Calculated properties

crystal; system; method; remark; energy of formation [eV per atom]
SnGe3S2Se6; sheet; DFT-PBE; doubtful: it includes the strain energy of another functional's geometry; -0.18